r²SCAN gives K2Cd2STeSe (Cm) an incompressibility of 21 GPa.
r²SCAN predicts that Hf4Ni4Al2SbAs (I-4) has an incompressibility of 142 GPa.
r²SCAN gives ordered NbRhAs0.25P0.75 (Pm, no. 6) an incompressibility of 236 GPa.
r²SCAN gives Ti6W3CoNi2 (Cmmm, no. 65) (remark: doubtful: the cells may be in different spin or electronic states, so their differences needn't come from the stated change) an incompressibility of 185 GPa.